Computed values

[transition-state theory on r²SCAN+rVV10] amorphous HfO₂ with no terminating surface groups, tricarbonyl(2,3-dimethylbutadiene)ruthenium adsorbed, 1.19 nm² cell (remark: one patch of a glass that a learned potential made): Arrhenius activation energy of molecular desorption (250 °C) = 1.26 eV, log10 of the prefactor of molecular desorption in s⁻¹ (250 °C) = 18.8, log10 of the rate constant of molecular desorption in s⁻¹ (150 °C) = 3.7, log10 of the rate constant of molecular desorption in s⁻¹ (250 °C) = 6.6, log10 of the rate constant of molecular desorption in s⁻¹ (350 °C) = 8.6, log10 of the rate constant of molecular desorption in s⁻¹ (450 °C) = 9.9
[transition-state theory on rev-vdW-DF2//r²SCAN+rVV10] a-SiO₂ with an OH site density of 4.1 sites/nm², dicarbonyl(methylcyclopentadienyl)(nitrosyl)molybdenum adsorbed on a full inhibitor layer of bis(dimethylamino)dimethylsilane (bound by SiMe2(NMe2)2 + H* → SiC4H12N* + C2H7N; 2.1 per nm²), less one molecule per cell,, 1.45 nm² cell (remark: not checked against measurements; one patch of a glass that a learned potential made; the reference layer relaxed to a lower form; the slab has a lower form; with estimated vibrations): Arrhenius activation energy of molecular desorption (250 °C) = 0.54 eV, log10 of the rate constant of molecular desorption in s⁻¹ (150 °C) = 11.4, log10 of the rate constant of molecular desorption in s⁻¹ (250 °C) = 12.7
[transition-state theory on optB88-vdW//r²SCAN+rVV10] bare Ru(0001), HfCl4 adsorbed on a full inhibitor layer of benzenethiol (bound by PhSH → C6H5S* + ½ H2; 1.9 per nm²), less one molecule per cell,, 1.57 nm² cell (remark: not checked against measurements; with estimated vibrations): Arrhenius activation energy of molecular desorption (250 °C) = 2.52 eV, log10 of the rate constant of molecular desorption in s⁻¹ (150 °C) = -12.4, log10 of the rate constant of molecular desorption in s⁻¹ (250 °C) = -6.7, log10 of the rate constant of molecular desorption in s⁻¹ (350 °C) = -2.8
[transition-state theory on optB88-vdW//r²SCAN+rVV10] clean Cu(111), dimethylbis(methylcyclopentadienyl)hafnium adsorbed on a full inhibitor layer of aniline (bound by aniline → C6H6N* + ½ H2; 5.4 per nm²), less one molecule per cell,, 1.48 nm² cell (remark: not checked against measurements; with estimated vibrations): Arrhenius activation energy of molecular desorption (250 °C) = 0.77 eV, log10 of the rate constant of molecular desorption in s⁻¹ (150 °C) = 9.2, log10 of the rate constant of molecular desorption in s⁻¹ (250 °C) = 11.0, log10 of the rate constant of molecular desorption in s⁻¹ (350 °C) = 12.2
[transition-state theory on r²SCAN+rVV10] bare TiN(100), (1,3-cyclohexadiene)(p-cymene)ruthenium adsorbed on a full inhibitor layer of aniline (bound by aniline → C6H6N* + ½ H2; 4.5 per nm²), less one molecule per cell,, 1.78 nm² cell (remark: not checked against measurements; its electronic state is in doubt; with estimated vibrations): Arrhenius activation energy of molecular desorption (250 °C) = 0.83 eV, log10 of the prefactor of molecular desorption in s⁻¹ (250 °C) = 18.9, log10 of the rate constant of molecular desorption in s⁻¹ (150 °C) = 9.0, log10 of the rate constant of molecular desorption in s⁻¹ (250 °C) = 10.9, log10 of the rate constant of molecular desorption in s⁻¹ (350 °C) = 12.2
[transition-state theory on r²SCAN+rVV10] clean W(110), tris(tert-butoxy)(hydroxy)silane adsorbed on a full inhibitor layer of aniline (bound by aniline → C6H6N* + ½ H2; 2.7 per nm²), less one molecule per cell,, 1.48 nm² cell (remark: not checked against measurements; with estimated vibrations): Arrhenius activation energy of molecular desorption (250 °C) = 1.46 eV, log10 of the prefactor of molecular desorption in s⁻¹ (250 °C) = 19.7, log10 of the rate constant of molecular desorption in s⁻¹ (150 °C) = 2.2, log10 of the rate constant of molecular desorption in s⁻¹ (250 °C) = 5.6, log10 of the rate constant of molecular desorption in s⁻¹ (350 °C) = 7.8